First-principles data

HSE06 hybrid DFT gives K2CdSiTe4 (space group #121) (ε_biax = +3% in the (110) plane, all other strains zero) a theoretical min. direct gap of 2.021 eV, a strain energy of 8.520 meV atom⁻¹ and a mean biaxial stress (tension positive) of 1.257 GPa.

HSE06 hybrid DFT predicts that RbKS5 (space group #8) (lattice parameters set to RbKSe5 values) has a theoretical energy gap of 2.22 eV.

DFT (PBEsol) gives MoCu2Co (space group #63) an average volume per atom of 12.0 Å3/atom.

SCAN predicts that Hg3Cd3SSe5 (space group #156) (remark: doubtful: it includes the strain energy of another functional's geometry) has a formation energy of -0.43 eV/atom.